Calculated properties

YCuGa2Al4 in P4/mmm was studied in MACE-MPA-0 (machine-learned potential), where its compression modulus equals 91 GPa.
In4GaP4As in Imm2 was studied in GFN1-xTB (tight binding), where its compression modulus equals 67 GPa.
Within PBEsol, Zr5Li in P4/mmm, no. 123 is found to have a compression modulus of 59 GPa.
Within PET-OMat-S (machine-learned potential), Sr4AsI5 in C2/m, no. 12 is found to have a compression modulus of 14 GPa.
In2Al5P7 in I-4m2, no. 119 was studied in PET-OMat-S+D3(BJ) (machine-learned potential), where its compression modulus equals 81 GPa.
MgIn2Sc3Cu6 in Immm, no. 71 was studied in PBEsol, where its compression modulus equals 103 GPa.
Ta2Mn2IrRh3 in Fmmm was studied in PET-OMat-S (machine-learned potential), where its compression modulus equals 191 GPa.
ZrGeSiN4 in Imma was studied in PET-OMat-S (machine-learned potential), where its compression modulus equals 201 GPa.
Within PBEsol, calcium nitride fluoride in Fd-3m, no. 227 is found to have a compression modulus of 75 GPa.
AgCu5Sn2 in Amm2, no. 38 was studied in PBEsol, where its compression modulus equals 121 GPa.
Y3ZnCd2In6 in C2/m, no. 12 was studied in PBEsol, where its compression modulus equals 68 GPa.
HfSnS2Se2 in C2/m was studied in rVV10, where its compression modulus equals 35 GPa.